DFT results

According to DFT (r2SCAN), Ta<sub>2</sub>W<sub>7</sub> in P-3m1, trigonal has a mass density of 18.63 g cm⁻³, an average nearest-neighbor distance of 2.743 Å, a lattice parameter a of 4.515 Å, a unit-cell edge length c of 8.325 Å and a mean distance between the tantalum site and the 8 closest atoms of 2.775 Å.
According to DFT (r2SCAN), AlIr<sub>3</sub> in I4/mcm, tetragonal (at 15 GPa) has a DOS within ~0.2 eV of E<sub>F</sub> of 0.642 states/eV per atom.
At the DFT (PBEsol) level, Pt<sub>2</sub>Sn<sub>4</sub>Zn in R-3m, rhombohedral (on the lattice of Pt2AuSn4) shows a DOS within ~0.2 eV of E<sub>F</sub> of 0.342 states/eV per atom.
According to GAM, PSb<sub>2</sub>Sr<sub>3</sub> in P-62m, hexagonal has a mean atomic volume of 35.8 Å³ per atom.
According to rev-vdW-DF2, ordered Mo<sub>0.25</sub>W<sub>0.75</sub>S<sub>2</sub> in Imm2, orthorhombic (-1.5% uniaxial strain along [100]) has an orientationally averaged effective hole mass (harmonic average) of 0.744 mₑ, an elastic strain energy of 3.083 meV atom⁻¹ and a uniaxial stress (+ tensile, − compressive) of -3.593 GPa.
At the DFT (r2SCAN) level, NTi<sub>6</sub>Y<sub>2</sub> in P-3m1, trigonal shows a mass density of 4.669 g cm⁻³, an average nearest-neighbor distance of 2.297 Å, a lattice parameter a of 6.400 Å, a unit-cell edge length c of 4.802 Å and a mean distance between the yttrium site and the 12 closest atoms of 3.169 Å.
According to rVV10, CuAgIrBr6 in R3 (-1.2% biaxial strain in the (0001) plane) has a DOS within ~0.2 eV of E<sub>F</sub> of 0.873 states/eV per atom, an elastic strain energy of 1.680 meV atom⁻¹ and a mean in-plane normal stress in the tension-positive convention of -0.889 GPa.
At the DFT-LDA level, O<sub>6</sub>SbYZr in P-31c, trigonal (remark: doubtful) shows an orientationally averaged effective hole mass (harmonic average) of 1.855 mₑ.
At the DFT (r2SCAN) level, tetragonal Br<sub>3</sub>CsPb shows a calculated energy band gap of 2.22 eV.
At the SevenNet-l3i5 (machine-learned potential) level, GeIrMnMo in F-43m, cubic (+2% uniaxial strain along [001]) shows an elastic strain energy of 0.254 meV atom⁻¹ and a uniaxial stress (+ tensile, − compressive) of 0.211 GPa.
At the DFT (PBEsol) level, TaMnCo2 in P4/mmm (spins 120° spiral) shows a lattice parameter a of 3.650 Å, a unit-cell edge length c of 3.576 Å, a mass density of 12.33 g cm⁻³ and an average nearest-neighbor distance of 2.555 Å.
According to DFT (r2SCAN), AlBaCuS<sub>3</sub> in Cmcm, orthorhombic has a mean atomic volume of 20.1 Å³ per atom.
According to hybrid DFT (HSE06), GePbPt<sub>5</sub> in P4/mmm, tetragonal has a mean atomic volume of 16.7 Å³ per atom.
According to DFT (r2SCAN), Br<sub>6</sub>GaK in P1, triclinic (-2% uniaxial strain along [001]) has a lattice parameter a of 6.385 Å, a lattice parameter b of 6.697 Å, a unit-cell edge length c of 7.223 Å, a mass density of 3.253 g cm⁻³, an average nearest-neighbor distance of 2.496 Å and a minimum first-shell coordination distance d<sub>min</sub> of K of 3.428 Å.
According to DFT (PBEsol), NiAuAgSn2 in P3m1 has a heat of formation of -0.04 eV/atom.
According to DFT (r2SCAN), PdSb<sub>3</sub>Ta<sub>2</sub> in P-4m2, tetragonal has a mass density of 11.32 g cm⁻³, an average nearest-neighbor distance of 2.830 Å, a lattice parameter a of 3.833 Å, a unit-cell edge length c of 8.326 Å and a mean distance between the tantalum site and the 9 closest atoms of 2.904 Å.
According to HSE06+D3, CO<sub>2</sub>-III has an E − E(P42/mnm) of 0.30 meV atom⁻¹.
At the hybrid DFT (HSE06) level, Ga4Al3As7 in R3 shows a mean atomic volume of 22.9 Å³ per atom.
At the rVV10 level, In2Sb2Se3Te3 in P2/m (remark: without LO-TO splitting) shows a highest Γ-point phonon frequency of 174 cm⁻¹.
According to MN15-L, CoPd in R-3m has a calculated energy band gap of 0.00 eV. When Pd0.5Co0.5 (alloy) is measured, the band gap is 0 eV (metallic, no gap).
At the PET-OMat-S (machine-learned potential) level, Cr2Au5Si in Pbam (remark: not the ground state) shows a mean atomic volume of 17.0 Å³ per atom.
At the DFT (r2SCAN) level, Co<sub>3</sub>Ni<sub>2</sub>Pd<sub>2</sub> in R3m, rhombohedral shows a heat of formation of 0.09 eV/atom.
At the DFT (r2SCAN) level, HgPb<sub>2</sub>Sn<sub>3</sub>Te<sub>6</sub> in C2/m, monoclinic (-0.8% uniaxial strain along [010]) shows a mean atomic volume of 32.5 Å³ per atom.
At the DFT (r2SCAN) level, CdO in P6<sub>3</sub>/mmc, hexagonal shows a mass density of 8.106 g cm⁻³, an average nearest-neighbor distance of 2.364 Å, a lattice parameter a of 3.244 Å, a unit-cell edge length c of 5.774 Å and a mean distance between the cadmium site and the 6 closest atoms of 2.364 Å. Experiment gives CdO (rock salt, Fm-3m) a density of 8.2386 g/cm³ (300 K, X-ray density).